Simulation summary

RPBE//rev-vdW-DF2 gives CH3NCH* → CH3N* + CH* on Al-terminated RuAl(100) an ETS − EIS, with the adsorbed reactant as initial state of 1.69 eV. r²SCAN+rVV10 predicts that polar orthorhombic HfO2 (space group Pca2_1) with 6.25% of the cations replaced by Gd and 6.25% by Ta (unstressed, one Hf28Gd2Ta2O64 SQS, uniform polarization inversion, SA-type oxygen displacement across the cation planes, Pbcm structure on the path) (remark: not checked against measurements) has a polarization reversal barrier of 157.0 meV per formula unit, a total energy change on polarization reversal with the dopant configuration frozen of 0.5 meV per formula unit and a Psp (half the switching charge along c) of 67.7 μC cm⁻². r²SCAN + T-matrix and Boltzmann transport predicts that N on Si's site in diamond cubic Si [Fd-3m] (charge +1, no free-carrier scattering, 1e20 defects/cm³) (remark: this method missed its lab check on dopants that give free carriers) has a LTC at room temperature with a 20 nm boundary MFP of 14.5 W/(m K), a LTC at room temperature with a 100 nm boundary MFP of 31.7 W/(m K) and a LTC at room temperature with a 1000 nm boundary MFP of 61.6 W/(m K). r²SCAN-D4//ωB97X-D3(BJ) predicts that the HNO⁺ + H + 2e⁻ channel in electron ionization of gaseous H2NO (remark: not checked against measurements) has a reaction threshold energy from thermochemistry at 0 K of 12.93 eV. optB88-vdW//r²SCAN+rVV10 gives AlCl3 adsorbed on a full inhibitor layer of (dimethylamino)trimethylsilane (bound by SiMe3(NMe2) + H* → SiC3H9* + C2H7N; 0.7 per nm²) on methylated a-SiO2 (SiOCH model) with 2.8 Si-CH3 and 1.4 OH per nm² (surface cell area 1.45 nm²) (remark: not checked against measurements; one patch of a glass that a learned potential made; the slab may have a lower form) a non-dissociative adsorption energy (negative if bound) of -1.21 eV. DFT (r2SCAN) predicts that Zn-site Mn in ZnInGaO4 [R3m, No. 160] has a net atomic charge of Mn from Bader analysis, defect charge state +3 of 2.02 e, a net atomic charge of Mn from Bader analysis, defect charge state +2 of 1.93 e, a net atomic charge of Mn from Bader analysis, defect charge state +1 of 1.77 e and a net atomic charge of Mn from Bader analysis, defect charge state 0 of 1.47 e. PBEsol (partly with r²SCAN force constants) + 3- and 4-phonon and isotope scattering gives diamond (C) (remark: not checked against measurements) an average phonon scattering rate at 4 THz and 300 K of 4.2 ns⁻¹, an average phonon scattering rate at 6 THz and 300 K of 8.3 ns⁻¹, an average phonon scattering rate at 8 THz and 300 K of 13 ns⁻¹, an average phonon scattering rate at 12 THz and 300 K of 19 ns⁻¹, an average phonon scattering rate at 16 THz and 300 K of 22 ns⁻¹ and an average phonon scattering rate at 24 THz and 300 K of 42 ns⁻¹. ωB97M-V without VV10//ωB97X-D3(BJ) gives gaseous Ca(allyl)2 (name: bis(allyl)calcium) a dipole moment μ of 0.81 D. DFT (r2SCAN) predicts that interstitially incorporated Mo in amorphous GeO2 (for q = 0, averaged over cells with only the lowest-energy site of each counted) (remark: not checked against measurements; a learned potential made the glass) has a formation energy with μ_Mo = E(bulk Mo) of 0.23 eV and an E_sol vs. isolated Mo atom of -5.39 eV. RPBE predicts that Si–vacancy pair on the Ru sublattice in Ru2Si [Pnma, No. 62] (remark: the same calculation in r2SCAN missed its lab check on diffusion in compounds; a lower path may exist) has a defect formation energy plus migration barrier along the c axis, stoichiometric crystal at 300 °C of 3.52 eV. RPBE//rev-vdW-DF2 gives the elementary step HfNBr2* → HfNBr* + Br* at the Hf/N-terminated (100) surface of HfN (remark: the program warned about an electronic state) an ETS − EIS, with the adsorbed reactant as initial state of 0.88 eV. rev-vdW-DF2 with HSE06 band edges gives interstitial Zn in AlSb [F-43m] (with the pure elements as reservoirs) (remark: a lower state may be missing; not checked against measurements) a defect formation energy at mid-gap of 1.40 eV and a most stable charge state with the Fermi level at midgap of 0.00 e. PBE0-D3(BJ)/SMD//B3LYP-D4 predicts that the aqueous-phase reaction of HF, aided by H3O⁺, with the silicon nitride model compound Si(OH)3-NHSiH3 to break the Si–N bond (3 additional explicit water molecules, 1 M preassociated etchant, associative pathway) (remark: this method missed its lab check; ωB97M-V's Si-N barriers are far below those from measured etch rates) has a Δ‡G at 25 °C (greatest increase from the reactants or any preceding local minimum) of 31.7 kJ/mol and a base-10 logarithm of the per-bond Eyring rate in s⁻¹ at 25 °C and a pre-associated etchant concentration of 1 mol L⁻¹ of 7.2. ωB97M-V//ωB97X-D3(BJ) predicts that the gas-phase dissociation AsH2Br⁻ → AsH2⁻ + Br (remark: not checked against measurements) has a reaction energy for dissociation at 0 K of 2.42 eV. DD-r²SCAN gives F at an interstitial site in MgO (most stable configuration on the diffusion path) (remark: not checked against measurements) a min eig(Pij), elastic dipole tensor, q = +1, EF − E_VBM = 0 (positive for expansion) of 11.3 eV, an intermediate principal component of the defect elastic dipole in charge state +1, Fermi energy at the valence-band maximum, positive for a defect that expands the host of 14.8 eV and a most positive principal value of the elastic dipole tensor for charge state +1, Fermi level pinned at the VBM (positive for an expansive defect) of 22.7 eV. hybrid DFT (HSE06) predicts that a Si dangling bond back-bonded to three O atoms near the SiO2/Si(111) interface (at a depth of 4.8 Å in amorphous SiO2 from interface 2) (remark: one site in one model; one charge is only metastable; this method missed its lab check) has a 0/-1 trap level above the silicon valence band edge of 1.96 eV. r²SCAN+rVV10 gives a free-standing (110) film of 4 cation layers cut from rutile (P42/mnm) GeO2 (at +2% biaxial strain, bare) (remark: this method missed its lab check) a cation interlayer relaxation Δd_1,2 vs. bulk (counted from the surface inward, top and bottom averaged) of 1.0 % and a cation interlayer relaxation Δd_2,3 vs. bulk (counted from the surface inward, top and bottom averaged) of 0.2 %. ωB97X-D3(BJ) gives an intermediate complex in the ligand exchange ScBr3 + AlCl3 → ScBr2Cl + AlBrCl2 in the gas phase (S = 0, new bonds formed and old bonds not yet broken) an aluminum–bromine distance for the bond that the reaction forms of 2.40 Å and a bond order (Mayer) of the Al–Br bond formed on going from reactants to products of 0.70. TASK gives NbPd2 [Immm, No. 71] (remark: not checked against measurements) a G/A (ballistic) across (111) of 0.991 ×10¹⁵ S/m² and a mean ballistic G/A, averaged over all planes of 0.873 ×10¹⁵ S/m². harmonic transition-state theory on optB88-vdW//rev-vdW-DF2 predicts that the reaction CH2NC* + O* → CHNC* + OH* on the Co(0001) surface (remark: the same calculation in rev-vdW-DF2 missed its lab check on barriers) has a log10 of the forward rate constant in site⁻¹ s⁻¹ at 200 °C and unit coverages of -0.4, a log10 of the forward rate constant in site⁻¹ s⁻¹ at 300 °C and unit coverages of 1.9, a log10 of the forward rate constant in site⁻¹ s⁻¹ at 400 °C and unit coverages of 3.5 and a lg(k_rev/s⁻¹) at 300 °C, site-normalised, unit coverages of 5.0. PW6B95-D3(BJ)//ωB97X-D3(BJ) gives the gas-phase reaction WF6 + cyclo[OSiH2OSiH2] → W(OSiH2OSiH2F)F5 (second reactant: a molecular model of a siloxane ring of two Si; surface modeled: silica) (remark: not checked against measurements) a H(TS) − H(separated reactants) at 298 K on the singlet (S = 0) surface of -9.4 kJ/mol. RPBE + transition-state theory with r²SCAN vibrations predicts that the V adatom on Al-terminated D022 Al3V(101) (ideal cut, lowest-energy termination) (remark: the same calculation in r2SCAN missed its lab check on pure metals' adatoms; its lowest form is V on Al's site plus Al adatom; uses lower magnetic states in which it wasn't relaxed; this ideal face wouldn't be stable in equilibrium) has a log10 of the defect diffusion coefficient along [010] in cm²/s at 300 °C of -13.4, a log10 surface mass diffusivity δD [cm³/s], stoichiometric crystal, [010] direction, 100 °C of -30.1, a log10 surface mass diffusivity δD [cm³/s], stoichiometric crystal, [010] direction, 300 °C of -23.1 and a log10 surface mass diffusivity δD [cm³/s], stoichiometric crystal, [010] direction, 400 °C of -21.2. LC-ωPBE-D3(BJ)/SMD//B3LYP-D4 predicts that the aqueous cleavage of the Si-O bond of SiF2-O in the ring SiF2O(SiH2O)4 (a cluster model of SiO2) by acid hydrolysis with H3O⁺ (1 M etchant, 3 more waters treated explicitly, associative channel) (remark: this method missed its lab check; probably too high, as the hydronium must stay beside the bond) has a G(reactant complex) − G(separated reactants) at 25 °C of 39.1 kJ/mol, a Gibbs energy of activation Δ‡G for TS1 measured from the isolated reactants (formation of the Si-O bond, 25 °C) of 71.5 kJ/mol, a relative free energy ΔG of the adduct IM1 at 25 °C (separated reactants taken as zero) of 60.0 kJ/mol, a relative free energy of the second transition structure (H transfer) at 25 °C, with the sum of the isolated reactants set to zero of 70.5 kJ/mol, a second-intermediate free energy referenced to the free reactants (adduct, 25 °C) of 70.4 kJ/mol and a Gibbs free energy of TS3 (H transfer) relative to the separated reactants at 25 °C of 73.1 kJ/mol. detailed balance with unit sticking on optB88-vdW//rev-vdW-DF2 gives SiBrCl3 adsorbed on the Si-terminated HfSi(210) surface (b < c < a) (remark: the same calculation in rev-vdW-DF2 missed its lab check on binding energies) a log10(k_des/s⁻¹) at 200 °C of 8.3, a log10(k_des/s⁻¹) at 300 °C of 9.6 and a log10(k_des/s⁻¹) at 400 °C of 10.5. RPBE predicts that the exchange of a host Al atom with a neighboring Al vacancy in Al2Sc [Fd-3m, No. 227] (jump distance 2.67 Å, fractional displacement (0, 0.25, 0.25)) (remark: not checked against measurements) has an activation barrier for the jump of 0.48 eV. LC-ωPBE-D3(BJ)/SMD//B3LYP-D4 gives the aqueous oxidation of the Si-Si bond of SiH3-SiH3 (a cluster model of silicon) by H2O2 with HCl (1 mol dm⁻³ preassociated etchant, 3 further water molecules treated explicitly, oxidation in one elementary step) (remark: this method missed its lab check) a Δ‡G at 25 °C (greatest increase from the reactants or any preceding local minimum) of 163.9 kJ/mol and a base-10 logarithm of the per-bond Eyring rate in s⁻¹ at 25 °C and a pre-associated etchant concentration of 1 mol L⁻¹ of -15.9. ωB97X-D3(BJ) gives the reactant complex (RC) for the ligand-exchange reaction IrF6 + SiH2Cl2 → IrClF5 + SiH2ClF in the gas phase (spin-3/2 state) a r(Ir–F) of the scissile bond of 2.10 Å, a Mayer bond order (MBO) of the Ir–F bond cleaved during the reaction of 0.29, a r(Si–Cl) of the scissile bond of 2.06 Å, a Mayer bond order (MBO) of the Si–Cl bond cleaved during the reaction of 1.06, an iridium–chlorine distance for the bond that the reaction forms of 3.99 Å and a bond order (Mayer) of the Ir–Cl bond formed on going from reactants to products of 0.00. rev-vdW-DF2 predicts that the surface reaction CCCO_ads → C2_ads + CO_ads over Rh(211) has a carbon–carbon distance in the transition structure (bond being broken) of 1.87 Å, a magnitude of the imaginary frequency at the transition state in the rigid-slab approximation of 474 1/cm, a transition-state net Bader charge of the adsorbate of -0.67 e and a zero-point energy correction to the forward activation energy of -0.05 eV. HSE06 on r²SCAN+rVV10 geometries predicts that polar orthorhombic (Pca21) ZrO2 with Ba on 3.12% of the cation sites and compensating vacancies on 1.56% of the O sites ((111) film at 0% biaxial strain, one quasi-random Zr31BaO63 cell, uniform polarization reversal with oxygen crossing the cation planes, through Pbcm) has a theoretical VBM–CBM gap (at the transition state) of 4.97 eV. r²SCAN on r²SCAN+rVV10 geometries gives a C atom (bonded to O and Mo; one of 6 alike) of intact adsorbed Mo(CO)6 on fluorinated (-111) surface of monoclinic HfO2 with 18.3 F atoms per nm² (surface coverage 0.76 nm⁻²) (remark: the surface is metastable, as it has a lower form; a bond of the surface opens) an atoms-in-molecules (AIM) charge on C in the ground state of 0.94 e, a QTAIM charge of C in the presence of the core hole, including the hole's charge of 0.41 e, an adsorbate's uptake of Bader electrons in response to core ionisation (overstates the charge transfer) of 0.05 and a difference between the highest and lowest initial-state C 1s shifts of like atoms of 0.61 eV. LAK + defect scattering theory predicts that Cd at a substitutional site in Al [Fm-3m, No. 225] has a specific residual resistivity (dilute limit) of 0.608 μΩ cm per at.%. LAK on r²SCAN geometries predicts that an O atom (bonded to 1 In and 2 Ga; 3.60 Å from the defect) at interstitial H (charge +1; as a hydroxyl; nearest metals Ga at 2.5 Å, In at 2.6 Å, In at 2.6 Å, Zn at 2.8 Å and In at 2.9 Å) in amorphous In-Ga-Zn oxide (In:Ga:Zn = 2:1:1) (remark: such values missed their lab check; a learned potential made the glass) has a ¹⁷O QCC (C_Q) of 4.75 MHz.